{"compound": "amorphous Ta54Ti36N10", "system": "melt-quenched, atoms at rest", "method": "r2SCAN + Kubo-Greenwood on PBEsol geometries", "remark": "this method missed its lab check on glasses; a learned potential made the glass", "ρ0 [μΩ cm]": 152}
{"compound": "hydroxylated α-cristobalite SiO2(101) (single silanols, 4.9 OH/nm²)", "system": "band of the O-H stretch of hydrogen-bonded OH bonded to Si (the lower in wavenumber of 2 such; one mode per cell) at the reacting site after the step Sn-O-H* + HfCl4 → Sn-O-HfCl3* + HCl (earlier: SnCl4 binds at O-H and loses Cl as HCl, then H2O replaces the grafted group's Cl with OH, releasing HCl (three times)), 1.6 nm² supercell", "method": "rev-vdW-DF2", "remark": "not checked against measurements; the product may have lower forms", "surface-normal component of the infrared intensity per cell [km/mol]": 99}
{"compound": "wurtzite gallium nitride", "system": "Nb incorporated on the Ga sublattice (Nb(Ga)), charge 0, spin 1, about C3v symmetry, nucleus: Nb with 4 N at 2.06 to 2.16 Å, part of the defect and with the most spin", "method": "DD-PBE0 on HSE06 geometries", "remark": "transition-metal guests' couplings missed their lab check; the orbital term is left out, and may be large", "anisotropic hyperfine constant b of ⁹³Nb (A∥ = a + 2b) [MHz]": 22.4}
{"compound": "surface reaction MoCl5_ad → MoCl4_ad + Cl_ad on Si-terminated Mo3Si(110) in the presence of 17.7 coadsorbed Mo per nm²", "system": "1.35 nm² surface supercell", "method": "RPBE//rev-vdW-DF2", "remark": "an adsorbed state may be short-lived; it may split as it lands; a reactant or product has no intact minimum; further bonds break past the saddle", "activation energy from the adsorbed reactant [eV]": 0.04}
{"compound": "ZnTe (zinc telluride)", "space_group": "F-43m", "system": "Sc incorporated on the Zn sublattice (Sc(Zn)), chemical potentials referenced to the elemental phases", "method": "r2SCAN+rVV10 with HSE06 band edges", "remark": "not checked against measurements", "midgap formation energy [eV]": -0.74, "most stable charge state with the Fermi level at midgap [e]": 1}
{"compound": "sphalerite-type cadmium telluride", "system": "Na incorporated on the Cd sublattice neighboring Ag incorporated on the Cd sublattice (Na(Cd)–Ag(Cd)), charge 0, Cs symmetry, local vibrational mode: the 2nd highest of 4 found about its light atoms, mostly of atoms other than the defect's Na", "method": "DFT-r2SCAN", "remark": "may lie within the host's longitudinal optical band", "kinetic energy fraction of the mode localized on a Te neighbor at 3.11 Å from the defect Na": 0.46, "mode KE fraction on one nearby Te": 0.45, "fraction of the mode's kinetic energy localized on the defect's Na atom": 0.03}
{"compound": "one helium atom introduced into the amorphous Ta2N structure", "system": "one supercell, highest-energy transition state of the easiest percolating path, with Ta atoms at 1.90, 2.00 and 2.30 Å, ZPE not included", "method": "PBEsol on rescaled r2SCAN geometries", "remark": "not checked against measurements; for H in metallic glasses such barriers are mostly above the measured ones; a learned potential made the glass", "permeation activation energy E_perm per helium atom, from the gas phase [eV]": 3.81, "activation energy for diffusion Qd [eV]": 2.42}
{"compound": "thermal ALD of Cu on Cu(111) using Cu(acac)2 and (CH3)2NNH2", "system": "doses: 10 Pa for 2 s then 100 Pa for 10 s, with 5 s purges, acac: acetylacetonate", "method": "a mean-field microkinetic model on rev-vdW-DF2 (worse than guessing on published processes)", "remark": "this model missed its lab check; the precursor already loosens a ligand as it lands; the model has no sink for the precursor's carbon, so any that stays limits growth; saturation is unsure, as dense layers rebuild the surface; self-limited growth, with solid C favoured", "net growth per cycle (GPC) of Cu at 400 °C [atoms/nm²]": 4.1}